Computed values

Calculations on Zr on Si's site next to interstitial Li in alpha-quartz SiO2 (P3221) (net spin 0 μB at charge +1 and 1 μB at charge 0) with HISS (remark: such values missed their lab check) yield a vertical PL energy, conduction band electron captured by the defect at q = +1 of 0.83 eV, a vertical absorption energy for exciting an electron from the defect at charge 0 to the conduction band of 3.49 eV, a vertical emission energy for recombination of a valence band hole with the defect in charge state 0 of 5.48 eV and a vertical optical ionization energy, hole to the valence band, initial charge state +1 of 8.14 eV. Calculations on interstitial O in amorphous In-Ga-Zn oxide (In:Ga:Zn = 1:3:2) (at a site where it rests at charge 0 as a peroxide ion, with O bonded to Ga at 1.92 Å, Zn at 2.12 Å, and O bonded to Ga at 1.89 Å, Zn at 2.00 Å, Fermi level at the conduction band minimum, against ½O2) with DD-PBE0 (remark: a learned potential made the glass; not checked against measurements, and a related check on crystals missed; one site in one model; includes a lasting rearrangement of the glass) yield an energy of formation for charge state -2 of -2.30 eV. With transition-state theory on HSE06-D3(BJ)//r²SCAN+rVV10, we obtain for the etch step (*Si)2(*SiCl)SiCl + H(g) → (*Si)(*SiCl)SiHCl + *Si• (H• breaking the Si-Si back bond) on Si(100)-(2×1):Cl with one Cl on each dimer atom (in-plane supercell area: 1.18 nm2) (remark: this method missed its lab check on barriers; semilocal DFT tends to lower or remove radicals' barriers; the saddle may be that of another motion) a log10 r (r in s⁻¹ per free site) from the gas phase at 1 Torr, 25 °C of 4.9, a log10 r (r in s⁻¹ per free site) from the gas phase at 1 Torr, 250 °C of 5.1 and a log10 r (r in s⁻¹ per free site) from the gas phase at 1 Torr, 600 °C of 5.2. Calculations on an O atom (bonded to 2 Ga and 1 Zn; 3.00 Å from the defect) at an O vacancy (charge 0; the missing O was bonded to 2 Ga and 1 Zn; nearest metals Ga at 1.4 Å, Ga at 1.7 Å, Zn at 2.1 Å, Ga at 3.5 Å and Ga at 3.8 Å) in amorphous Ga-Zn oxide (Ga:Zn = 2:1) with r²SCAN (remark: such values missed their lab check; a learned potential made the glass) yield a C_Q (e²qQ/h) of ¹⁷O of 5.08 MHz and an EFG tensor asymmetry of 0.83. With HSE06 on r²SCAN+rVV10 geometries, we obtain for polar o-Hf0.5Zr0.5O2 with 3.12% of the cations replaced by Sr and 1.56% of the O sites left vacant as compensation ((111) epitaxial film, +1% biaxial strain, alloy modeled by one Zr16Hf15SrO63 SQS, polarization reversal of 32 formula units along the lowest path found without constraints) (remark: not checked against measurements) a barrier height for polarization switching of 33.0 meV per formula unit. With rev-vdW-DF2, we obtain for Co_5 on clean α-MoO3(010) (lowest-energy structure found, unreacted with the surface) (remark: the same calculation in r2SCAN+rVV10 missed its lab check; an atom lies within the surface; may include a change of the surface itself; includes the cost of raising sunken adatoms to the surface; the flat form isn't level) a dissociation energy for loss of one atom as an isolated adatom of -0.29 eV. With r²SCAN ΔSCF on r²SCAN+rVV10 geometries, we obtain for a C atom (in a molecule with no bond to the surface; bonded to 3 H and Si; one of 2 alike) of intact adsorbed SiMe2(NMe2)2 on hydroxylated α-Al2O3(0001) surface with 15.3 bridging OH groups per nm² (adsorbed at an areal density of 0.73/nm²) (remark: its lab check passed, but had no case like this) a C 1s core-level binding energy (CLBE, from the surface's pre-adsorption vacuum level, aligned to one measured peak) of 288.93 eV. Calculations on an O atom (bonded to 2 Ga and 1 Zn; 3.76 Å from the defect) at interstitial H (charge +1; as a hydroxyl; nearest metals Ga at 2.4 Å, Ga at 2.4 Å, Ga at 2.8 Å, Zn at 2.9 Å and Ga at 3.0 Å) in amorphous Ga-Zn-O with Ga:Zn = 5:1 with r²SCAN (remark: such values missed their lab check; a learned potential made the glass) yield a C_Q (e²qQ/h) of ¹⁷O of 6.18 MHz and an EFG tensor asymmetry of 0.05. Calculations on an O atom (bonded to 2 In and 2 Zn; 3.31 Å from the defect) at an O vacancy (charge +2; the missing O was bonded to 1 In and 3 Zn; nearest metals Zn at 1.6 Å, Zn at 2.2 Å, Zn at 2.2 Å, In at 3.2 Å and In at 3.3 Å) in amorphous In-Zn-O with In:Zn = 1:2 with r²SCAN (remark: such values missed their lab check; a learned potential made the glass; includes a lasting rearrangement of the glass) yield a C_Q (e²qQ/h) of ¹⁷O of 2.22 MHz and an EFG tensor asymmetry of 0.47. Calculations on P on S's site at the intrinsic stacking fault on (111) in ZnS (F-43m) (charge -1) with r²SCAN (remark: not checked against measurements) yield a dopant segregation energy at the site closest to the fault plane, taken from the side of the polar fault with the lower dopant energy, negative values meaning segregation is favored of 0.028 eV and a dopant segregation energy at the most favorable site near the fault, taken from the side of the polar fault with the lower dopant energy, negative values meaning segregation is favored of 0.004 eV. Calculations on cerium at the boron position (Ce_{B}) in zinc-blende boron nitride with HSE yield a dNN(Ce–N) at q = +1 of 1.97 Å, a magnitude of the Ce displacement from its lattice site for defect charge +1 of 0.02 Å, a dNN(Ce–N) at q = 0 of 2.01 Å and a magnitude of the Ce displacement from its lattice site for defect charge 0 of 0.02 Å. With HSE06 on r²SCAN geometries, we obtain for an extra Mo atom in amorphous SrTiO3 (charge 0, mean over cells) (remark: not checked against measurements; a learned potential made the glass; a saddle is unconfirmed; an electronic state is unsure) an activation barrier for moving 10 Å from the ground-state site of 4.00 eV. Calculations on Al2O3/Si(001) interface with a nearby oxygen vacancy (1.0 Å into the amorphous Al2O3 from interface 2, the lower (001) face of Si against Al2O3, at a site bonded to 2 Al + 1 Si, Fermi level at the VBM of Si, against O2 molecules) with HSE (remark: one site in one model; a nearby site is lower; a lower state of another sort isn't counted; not checked against measurements) yield a formation energy for a defect charge of 0 of 4.50 eV. Calculations on the reaction Si-CH3 + HBr → Si-Br + CH4 of one molecule with one Si-CH3 bond in amorphous SiC:H dielectric whose H atomic fraction is 42% (represented by Si40C44H60) (search over bonds of this kind, lowest result) with rev-vdW-DF2 on r²SCAN+rVV10 geometries (remark: barely checked against measurements; the glass is a bond-switching model; probably about 0.2 eV too low, to judge by coupled cluster on molecules; a higher saddle may lie on the way) yield a reaction barrier measured from the free molecule and the empty glass of 0.77 eV. With CCSD(T)//ωB97X-D3(BJ), we obtain for the splitting of a free CrOF4 molecule into neutral CrOF3 and F fragments (remark: not checked against measurements; some of this molecule's thresholds have a large triples correction) a bond dissociation energy at 0 K of 1.85 eV. Calculations on R3m-structured InGaZnO4 with 7.7×10²⁰ W atoms per cubic centimeter in place of 6.25% of its Ga atoms (separate Ga and Zn layers, neutral dopants (periodic supercell), pristine r2SCAN lattice, site symmetry 3m, spin-orbit coupling excluded) with LAK on r²SCAN geometries (remark: not checked against measurements; another form is close in energy, and other methods may prefer it; one dopant per cell can't show mixed charge states) yield a free-electron-to-donor ratio n/ND of 1.